crystal & symmetry & case & method & remark & result & experiment \\
\hline
CdMnSn2O6 & R3 & - & DFT (r2SCAN) & - & min. optical phonon freq. (Γ point) 118 cm⁻¹ & - \\
MoNb$_{8}$Ti$_{2}$ & C2/m & - & DFT (r2SCAN) & - & ρ$_{calc}$ 8.03 g/cm³; energy above the convex hull of competing phases 21 meV per atom; cohesive energy of the solid 6.05 eV per atom; Fermi-level density of states 1.23 per eV per atom & - \\
O$_{8}$Sr$_{2}$Ti$_{3}$ & Cmmm & - & hybrid DFT (HSE06) & - & calculated E$_{g}$ 3.01 eV & - \\
O$_{5}$SbV & C2/c & - & Boltzmann equation in r²SCAN+U & - & off-diagonal share of the phonon thermal conductivity at 300 K in an r2SCAN+U BTE calculation 9.00 %; lattice thermal conductivity anisotropy κ$_{max}$/κ$_{min}$ at 300 K (r2SCAN+U, BTE) 1.83; lattice thermal conductivity along the least conductive direction at 300 K (BTE, r2SCAN+U) 3.16 W m⁻¹ K⁻¹; average frequency-normalised phonon broadening at 300 K from r2SCAN+U Boltzmann transport calculations 2.50 %; r2SCAN+U direction-averaged lattice thermal conductivity κ$_{L}$ at 300 K 4.30 W m⁻¹ K⁻¹ & - \\
high-pressure clinoenstatite (MgO$_{3}$Si) & C2/c & - & Boltzmann equation in r²SCAN & - & ratio of coherence conductivity κ$_{c}$ to total lattice thermal conductivity κ$_{L}$ at 300 K (BTE with the r2SCAN functional) 4.59 %; ratio of maximum to minimum directional lattice thermal conductivity at 300 K from the Boltzmann transport equation with the r2SCAN functional 2.04; minimum over directions of the lattice thermal conductivity κ$_{l}$ at 300 K from r2SCAN Boltzmann transport 9.28 W m⁻¹ K⁻¹; r2SCAN BTE mode-averaged phonon linewidth normalized by frequency at 300 K 0.96 %; lattice thermal conductivity (κ$_{xx}$ + κ$_{yy}$ + κ$_{zz}$)/3 at 300 K in r2SCAN 12.59 W m⁻¹ K⁻¹ & MgO3Si (enstatite, Pbca): thermal conductivity 4.47 W/(m K) (293 K) \\
Fe$_{2}$Pd$_{5}$ & I4/mmm & - & DFT (r2SCAN) & the magnetic order is undecided & largest atom-resolved magnetic moment 3.35 Bohr magnetons; J$_{s}$ 0.93 T; absolute spin polarisation at the Fermi level 54 %; energy by which FM order is favored over the best competing order 0.0 meV per magnetic atom & - \\
In$_{4}$S$_{3}$ & Pnnm & temperature: 600, carriers: holes, doping: 19 & DFT (r2SCAN) & - & AMSET hole mobility along the second-best axis at 600 K 15 cm²/Vs; relative contribution of polar optical phonons to hole scattering in the pure crystal at 600 K 93 %; intrinsic hole–polar-phonon scattering rate at 600 K 193.9 per ps; hole mobility at p = 10¹⁹ cm⁻³ and 600 K (AMSET) 17 cm²/Vs; p-type conductivity at p = 10¹⁹ cm⁻³ and 600 K (AMSET) 27 S/cm; AMSET best-axis power factor S²σ at optimal hole doping at 600 K 6.1 μW/(cm K²) & - \\
Li$_{2}$Se$_{3}$Sn & Cc & - & Boltzmann equation in r²SCAN+rVV10 & - & ratio of coherence conductivity κ$_{c}$ to total lattice thermal conductivity κ$_{L}$ at 300 K (BTE with the r2SCAN functional) 3.01 %; ratio of maximum to minimum directional lattice thermal conductivity at 300 K from the Boltzmann transport equation with the r2SCAN functional 1.57; minimum over directions of the lattice thermal conductivity κ$_{l}$ at 300 K from r2SCAN Boltzmann transport 2.37 W m⁻¹ K⁻¹; r2SCAN BTE mode-averaged phonon linewidth normalized by frequency at 300 K 1.82 %; average lattice thermal conductivity at 300 K from the Boltzmann transport equation with r2SCAN 2.88 W m⁻¹ K⁻¹ & - \\
Si$_{6}$TiW$_{2}$ & C222 & (111) surface & DFT (r2SCAN) & - & E$_{surf}$ 2.02 J m⁻² & - \\
Al$_{5}$FeNi & Cmcm & - & DFT (r2SCAN) & - & bulk modulus K 135 GPa & - \\
Hf$_{2}$InNb & Cmcm & - & DFT (r2SCAN) & - & elastic shear modulus 51 GPa; E-modulus 133 GPa & - \\
AlGa$_{2}$N$_{3}$ & Imm2 & - & DFT (r2SCAN) & - & ε$_{∞}$ (r2SCAN) 5.00 & - \\
Al$_{3}$Co$_{4}$Ti & I4/mmm & - & r²SCAN, from the Fermi surface & - & average unscreened plasma frequency 3.90 eV & - \\
Cu$_{2}$Hf & P6/mmm & - & DFT (r2SCAN) & - & average volume per atom 14.8 Å³ per atom & - \\
CoAs2O6 & P-31m & - & Boltzmann equation in r²SCAN+U & without scattering by spins & lattice thermal conductivity anisotropy κ$_{max}$/κ$_{min}$ at 300 K (r2SCAN+U, BTE) 1.92; lattice thermal conductivity along the least conductive direction at 300 K (BTE, r2SCAN+U) 12.42 W m⁻¹ K⁻¹; r2SCAN+U direction-averaged lattice thermal conductivity κ$_{L}$ at 300 K 20.0 W m⁻¹ K⁻¹ & - \\
LuVO3 & Pnma & - & HSE06, on the structure from r²SCAN+U & - & electronic part of the relative permittivity (ε$_{el}$) 4.70 & - \\
AsInS$_{4}$ & I$\bar{4}$ & - & r²SCAN+rVV10 & - & ρ$_{calc}$ 3.48 g/cm³; energy above the convex hull of competing phases 84 meV per atom; cohesive energy of the solid 3.31 eV per atom & - \\
HfO$_{4}$V & P2/c & temperature: 300, grain: 20 & r²SCAN+U & without scattering by spins & lattice thermal conductivity along the most conductive direction at 300 K (BTE, r2SCAN+U) 9.69 W m⁻¹ K⁻¹; orientation-averaged κ$_{ph}$ at 300 K with all elements monoisotopic (Boltzmann transport, r2SCAN with a Hubbard U correction) 8.30 W m⁻¹ K⁻¹; r2SCAN+U phonon thermal conductivity in the a direction at 300 K from Boltzmann transport theory 9.54 W m⁻¹ K⁻¹; κ$_{lat}$,b (300 K, BTE, r²SCAN+U) 6.02 W m⁻¹ K⁻¹; κ$_{ph}$ ∥ c (300 K, BTE, r2SCAN with Hubbard U) 9.22 W m⁻¹ K⁻¹ & - \\
OTi$_{4}$ & Pmmm & - & DFT (r2SCAN) & - & intrinsic coherence length ξ$_{0}$ from r²SCAN 840 nm; clean-limit London penetration depth (r2SCAN) 77 nm; electron–phonon coupling constant times mean square phonon energy in r2SCAN 335 meV²; r2SCAN logarithmically averaged phonon energy ħω_log 26.5 meV & - \\
AlCNSi & Pmn2$_{1}$ & - & a calculation of effective masses (r²SCAN on HSE06's structure, without spin-orbit coupling) & - & splitting between the top two valence bands at the VBM 0.18 eV & - \\
ordered Cd$_{0.6}$Zn$_{0.4}$Te$_{0.2}$Se$_{0.8}$ & Imm2 & - & r²SCAN+rVV10 & - & bulk modulus K 55 GPa & - \\
rock-salt NY & Fm$\bar{3}$m & - & DFT (r2SCAN) & - & ΔH$_{f}$ -1.96 eV per atom & formation enthalpy -301 kJ/mol (298 K) \\
Ba$_{2}$CoCu$_{2}$O$_{7}$Y & Ima2 & (100) surface & DFT (r2SCAN) & - & E$_{surf}$ 1.09 J m⁻² & - \\
Bi$_{3}$GeSe$_{6}$ & R3 & - & rev-vdW-DF2 & - & magnetic moment per atom 0.00 μB/atom & - \\